DFT results

| Crystal | Space group | Theory | Remark | E<sub>f</sub> [eV atom⁻¹] |
|---|---|---|---|---|
| LiCdHgGaTe<sub>4</sub> | I-4 | HSE06 | - | -0.59 |
| ScAgCuIn | F-43m | PBEsol | - | -0.33 |
| Pd<sub>4</sub>Ni<sub>5</sub> | I4/mmm | PET-OMat-S (machine-learned potential) | - | 0.02 |
| Y3LuS3O4 | Amm2 | r2SCAN | - | -3.20 |
| Pb2ScBiO6 | R-3 | SevenNet-l3i5+D3(BJ) (machine-learned potential) | - | -1.71 |
| MgZn<sub>3</sub>Se<sub>2</sub>S<sub>2</sub> | Cmm2 | HSE06 | - | -1.03 |
| TaNi<sub>2</sub>Al<sub>3</sub> | P4/mmm | PBEsol | - | -0.54 |
| Al<sub>5</sub>Ga<sub>3</sub>N<sub>4</sub>P<sub>4</sub> | P1 | PBEsol | doubtful: it relaxed to a cell whose proportions differ from the given one's by over 8% | -0.61 |
| Nb2Te3 | C2/m | SCAN+rVV10 | doubtful: it includes the strain energy of another functional's geometry | -0.47 |
| CdHg<sub>2</sub>Te<sub>3</sub> | Pmm2 | PBEsol | - | -0.22 |
| Hf<sub>4</sub>CN | Cmmm | r²SCAN-L | doubtful: it includes the strain energy of another functional's geometry | -1.03 |
| Ni<sub>4</sub>Au<sub>3</sub>In<sub>3</sub> | P2/m | MACE-MPA-0 (machine-learned potential) | - | -0.08 |
| V<sub>3</sub>Mo<sub>2</sub>Ru | P4/mmm | HSE06 | doubtful: it includes the strain energy of another functional's geometry | -0.29 |
| KMgSbBr5Cl | P1 | PBEsol | - | -1.34 |
| Sr<sub>5</sub>Zn<sub>2</sub> | C2/c | PBEsol | - | -0.07 |
| Ru<sub>3</sub>RhAl<sub>8</sub> | Immm | PBEsol | doubtful: it relaxed to a cell whose proportions differ from the given one's by over 8% | -0.68 |